Task: estimate the transition-state theory on optB88-vdW//r2SCAN+rVV10 result for tetrakis(dimethylamido)hafnium adsorbed on a full inhibitor layer of hexamethyldisilazane (bound by SiMe3(NHSiMe3) → Si2C6H18N* + ½ H2; 1.9 per nm²) on bare Ru(0001) (1.57 nm² cell) (remark: not checked against measurements; with estimated vibrations).
Answer: log10 of the rate constant for non-dissociative desorption in s⁻¹ at 150 °C 10.5 and log10 of the rate constant for non-dissociative desorption in s⁻¹ at 250 °C 12.2

Task: estimate the transition-state theory on optB88-vdW//r2SCAN+rVV10 result for Mo(CO)6 adsorbed on a full inhibitor layer of 1-hexyne (bound by BuCCH → C6H9* + ½ H2; 5.4 per nm²) on bare W(110) (1.48 nm² cell) (remark: not checked against measurements; with estimated vibrations).
Answer: log10 of the rate constant for non-dissociative desorption in s⁻¹ at 150 °C 10.7, log10 of the rate constant for non-dissociative desorption in s⁻¹ at 250 °C 11.8 and log10 of the rate constant for non-dissociative desorption in s⁻¹ at 350 °C 12.5

Q: What does transition-state theory on optB88-vdW//r2SCAN+rVV10 give for tricarbonyl(trimethylenemethane)ruthenium adsorbed on a full inhibitor layer of bis(dimethylamino)dimethylsilane (bound by SiMe2(NMe2)2 + H* → SiC4H12N* + C2H7N; 1.7 per nm²) on amorphous HfO2 surface bearing 6.7 OH groups per nm² (1.19 nm² of surface per supercell) (remark: not checked against measurements; one patch of a glass that a learned potential made; with estimated vibrations)?
A: The log10 of the rate constant for non-dissociative desorption in s⁻¹ at 150 °C is 10.5, the log10 of the rate constant for non-dissociative desorption in s⁻¹ at 250 °C is 11.9 and the log10 of the rate constant for non-dissociative desorption in s⁻¹ at 350 °C is 12.8.

Task: estimate the transition-state theory on rev-vdW-DF2//r2SCAN+rVV10 result for (cyclopentadienyl)tris(dimethylamido)hafnium adsorbed on a full inhibitor layer of methanesulfonic acid (bound by MeSO3H → CH3SO3* + ½ H2; 5.4 per nm²) on bare Cu(111) (1.48 nm² cell) (remark: not checked against measurements; the reference layer relaxed to a lower form; with estimated vibrations).
Answer: log10 of the rate constant for non-dissociative desorption in s⁻¹ at 150 °C 12.9

Q: What does transition-state theory on optB88-vdW//r2SCAN+rVV10 give for tricarbonyl(trimethylenemethane)ruthenium adsorbed on 4H-SiC(0001), with one OH on each top Si atom (0.98 nm² cell) (remark: not checked against measurements; on the hexagonally stacked one of this polytype's two terraces)?
A: The log10 of the rate constant for non-dissociative desorption in s⁻¹ at 150 °C is 11.2, the log10 of the rate constant for non-dissociative desorption in s⁻¹ at 250 °C is 12.3 and the log10 of the rate constant for non-dissociative desorption in s⁻¹ at 350 °C is 13.1.

Q: What does transition-state theory on r2SCAN+rVV10 give for (cyclopentadienyl)tris(dimethylamido)hafnium adsorbed on a full inhibitor layer of trimethoxy(propyl)silane (bound by Si(nPr)(OMe)3 + H* → SiC5H13O2* + CH4O; 2.8 per nm²) on amorphous SiO2 surface bearing 4.1 OH groups per nm² (1.45 nm² of surface per supercell) (remark: not checked against measurements; one patch of a glass that a learned potential made; the slab has a lower form; with estimated vibrations)?
A: The log10 of the rate constant for non-dissociative desorption in s⁻¹ at 150 °C is 12.2.

Q: What does transition-state theory on optB88-vdW//r2SCAN+rVV10 give for tetrakis(dimethylamido)hafnium adsorbed on a full inhibitor layer of pyridine (bound by pyridine → C5H4N* + ½ H2; 4.5 per nm²), less one molecule per cell, on bare (100) face of TiN (1.78 nm² of surface per supercell) (remark: not checked against measurements; its electronic state is in doubt; with estimated vibrations)?
A: The log10 of the rate constant for non-dissociative desorption in s⁻¹ at 150 °C is 10.0, the log10 of the rate constant for non-dissociative desorption in s⁻¹ at 250 °C is 11.8 and the log10 of the rate constant for non-dissociative desorption in s⁻¹ at 350 °C is 12.9.

Task: estimate the transition-state theory on rev-vdW-DF2//r2SCAN+rVV10 result for H2 adsorbed on a full inhibitor layer of trichloro(propyl)silane (bound by Si(nPr)Cl3 + H* → SiC3H7Cl2* + HCl; 2.6 per nm²) on amorphous Si3N4 with 4.3 NH2 and 4.3 NH per nm² (1.16 nm² cell) (remark: r2SCAN+rVV10 missed its lab check on layers' densities and losses; one patch of a glass that a learned potential made; the slab has a lower form).
Answer: log10 of the rate constant for non-dissociative desorption in s⁻¹ at 350 °C 13.0 and log10 of the rate constant for non-dissociative desorption in s⁻¹ at 450 °C 12.9

Task: estimate the transition-state theory on HSE06-D3(BJ)//r2SCAN+rVV10 result for tricarbonyl(trimethylenemethane)ruthenium adsorbed on a full inhibitor layer of 3-hexyne (bound by hexyne + H* → C6H11*; 3.0 per nm²), less one molecule per cell, on hydroxylated m-ZrO2(-111) with 4.5 bridging OH/nm² (1.33 nm² of surface per supercell) (remark: not checked against measurements; the reference layer relaxed to a lower form; with estimated vibrations).
Answer: log10 of the rate constant for non-dissociative desorption in s⁻¹ at 150 °C 12.0

Q: What does transition-state theory on r2SCAN+rVV10 give for MoOF4 adsorbed on a full inhibitor layer of aniline (bound by aniline + OH* → C6H6N* + H2O; 4.5 per nm²) on amorphous Al2O3 surface bearing 7.2 OH groups per nm² (1.11 nm² of surface per supercell) (remark: not checked against measurements; one patch of a glass that a learned potential made; the slab has a lower form; with estimated vibrations)?
A: The log10 of the rate constant for non-dissociative desorption in s⁻¹ at 250 °C is 12.8.

Task: estimate the transition-state theory on optB88-vdW//r2SCAN+rVV10 result for tricarbonyl(trimethylenemethane)ruthenium adsorbed on a full inhibitor layer of (dimethylamino)trimethylsilane (bound by SiMe3(NMe2) + H* → SiC3H9* + C2H7N; 3.9 per nm²), less one molecule per cell, on amorphous Ta2O5 surface bearing 4.7 OH groups per nm² (1.27 nm² of surface per supercell) (remark: not checked against measurements; one patch of a glass that a learned potential made; the slab has a lower form; with estimated vibrations).
Answer: log10 of the rate constant for non-dissociative desorption in s⁻¹ at 150 °C 11.0 and log10 of the rate constant for non-dissociative desorption in s⁻¹ at 250 °C 12.3

Q: What does transition-state theory on optB88-vdW//r2SCAN+rVV10 give for butanethiol adsorbed on Ge(100)-(2×1), with one H on each dimer atom (1.28 nm² cell) (remark: not checked against measurements)?
A: The log10 of the rate constant for non-dissociative desorption in s⁻¹ at 150 °C is 11.9 and the log10 of the rate constant for non-dissociative desorption in s⁻¹ at 250 °C is 12.8.

Task: estimate the transition-state theory on r2SCAN+rVV10 result for tetrakis(dimethylamido)hafnium adsorbed on a full inhibitor layer of acetylacetone (enol) (bound by Hacac → C5H7O2* + H*; 2.6 per nm²) on bare C54 TiSi2(001) surface (1.57 nm² of surface per supercell) (remark: not checked against measurements; the slab has a lower form; with estimated vibrations).
Answer: log10 of the rate constant for non-dissociative desorption in s⁻¹ at 150 °C 11.8

Q: What does transition-state theory on r2SCAN+rVV10 give for tricarbonyl(trimethylenemethane)ruthenium adsorbed on a full inhibitor layer of acetic acid (bound by AcOH + OH* → C2H3O2* + H2O; 4.1 per nm²), less one molecule per cell, on Mo native oxide, modeled as a-MoO3 with 4.1 OH/nm² (1.46 nm² of surface per supercell) (remark: not checked against measurements; a structure isn't fully relaxed; one patch of a glass that a learned potential made; the reference layer relaxed to a lower form; with estimated vibrations)?
A: The log10 of the rate constant for non-dissociative desorption in s⁻¹ at 150 °C is 12.0.

Task: estimate the transition-state theory on r2SCAN+rVV10 result for bis(tert-butylimido)bis(dimethylamido)molybdenum adsorbed on a full inhibitor layer of butanal (bound by butanal → C4H7O* + ½ H2; 5.9 per nm²), less one molecule per cell, on clean Mo(110) surface (1.54 nm² of surface per supercell) (remark: not checked against measurements; with estimated vibrations).
Answer: log10 of the rate constant for non-dissociative desorption in s⁻¹ at 150 °C 12.3

Q: What does transition-state theory on optB88-vdW//r2SCAN+rVV10 give for MoO2Cl2 adsorbed on a full inhibitor layer of butylphosphonic acid (bound by BuPO3H2 + H* → PC4H10O3* + H2; 5.1 per nm²) on Si(100)-(2×1), with one H on each dimer atom (1.18 nm² cell) (remark: not checked against measurements; with estimated vibrations)?
A: The log10 of the rate constant for non-dissociative desorption in s⁻¹ at 250 °C is 12.4.